Task: estimate the rev-vdW-DF2 result for AlCl3 adsorbed on Al-terminated RuAl(100) precovered with 16.7 O per nm² (supercell area of 1.07 nm²) (remark: the surface itself rearranges; the layer rearranges into a lower form than its reference; it may split as it lands; the layer has a lower arrangement that the search missed).
Answer: shortest adsorbate-surface Al-Al bond length 3.09 angstrom, shortest adsorbate-to-substrate Cl–Al bond distance 2.27 angstrom and longest aluminum-chlorine bond length in the adsorbate 2.33 angstrom